First-principles data

1. RuAsP (P2/m): G₀W₀@r²SCAN (with r²SCAN's spin-orbit coupling added) calculated Eg^dir (G0W0+SOC) 1.18 eV, lowest direct bandgap relative to the fundamental bandgap (one-shot GW with spin-orbit interaction) 0.51 eV